Calculated properties

HSE06+D3(BJ) predicts that an ultrathin sheet of IrSF [P3m1, #156] (2 ML) (remark: doubtful) has an EA of 3.57 eV.
GGA-PBEsol gives a (110)-oriented surface of HfZrMoIr [F4̄3m, #216] (9.2-Å-thick slab) a density of electronic states g(E) within roughly 0.2 eV on either side of the Fermi level of 1.066 states/eV per atom.
r²SCAN gives Sc₂RuAgC [P4/mmm, #123] a cell parameter a of 4.580 angstrom and a unit-cell edge length c of 3.867 angstrom.
HISS gives Fe₂PtNi [I4/mmm, #139] a density of electronic states g(E) within roughly 0.4 eV on either side of the Fermi level of 0.307 states/eV per atom, a spin polarization near E_F of -47.09 % and a maximum local spin moment of 3.354 μ_B.
PET-OMAD-S (machine-learned potential) predicts that substitutional Al (Al_{W}) in body-centered cubic tungsten (on 1 of 32 sublattice sites) has a substitution energy of 0.20 eV.
r²SCAN predicts that elpasolite K₂LiAlH₆ has a cell parameter a of 7.762 angstrom.
HSE predicts that a neutral Cu vacancy defect (Vac_{Cu}) in MgPd₉Cu₂ [P4/mmm, #123] (pure-element reservoirs, 48-atom supercell) (remark: doubtful: it includes the strain energy of another functional's geometry) has an E_form of 1.62 eV.
r²SCAN predicts that Cu3Au5 [Amm2] has a crystal density of 15.78 g cm⁻³, a mean nearest-neighbor separation of 2.719 angstrom, a cell parameter a of 4.583 angstrom, a length of lattice vector b of 5.725 angstrom, a unit-cell edge length c of 9.431 angstrom and an average distance from Cu to its 12 nearest neighbors of 2.794 angstrom.